First-principles data

Ta6C2N [Pbcn]; r2SCAN; enthalpy of formation: -0.79 eV per atom
W3ReC4 [P-6m2, No. 187]; r2SCAN; enthalpy of formation: -0.10 eV per atom
Ni3ZnAl6 [P-3m1, No. 164]; PBEsol; enthalpy of formation: -0.45 eV per atom
Zr6Re6AlSi5 [P-62m, No. 189]; PBEsol; enthalpy of formation: -0.74 eV per atom
DyAl2Si [Cmcm, No. 63]; r2SCAN; enthalpy of formation: -0.39 eV per atom
Hf4C3N [R-3m, No. 166]; r2SCAN; enthalpy of formation: -1.34 eV per atom
Sc5Hf6B10C6 [P-3m1]; r2SCAN+rVV10; enthalpy of formation: -0.96 eV per atom
delta-MoN [P6_3mc, No. 186]; HSE06; enthalpy of formation: -0.41 eV per atom [experiment: MoN (phase not stated): formation enthalpy -17 kcal/mol]
LuRu2Ga [Fm-3m, No. 225]; r2SCAN; enthalpy of formation: -0.33 eV per atom
CuSi2N3 [Cmc2_1, No. 36]; r2SCAN+rVV10; enthalpy of formation: -0.92 eV per atom
beta-NaFeO2-type MgSiN2; r2SCAN; enthalpy of formation: -1.37 eV per atom
Ca3MgHf3ZrO12 [P4_1, No. 76]; r2SCAN; enthalpy of formation: -3.56 eV per atom
ordered Hf0.2Ti0.8C [I4/mmm, No. 139]; r2SCAN; enthalpy of formation: -0.96 eV per atom
ordered In0.5Al0.5O [R-3m, No. 166]; r2SCAN; enthalpy of formation: -2.39 eV per atom
Hf3TaO [Pm-3m]; r2SCAN; enthalpy of formation: -1.08 eV per atom
BiGaGe7O18 [P4_2nm, No. 102]; r2SCAN; enthalpy of formation: -1.69 eV per atom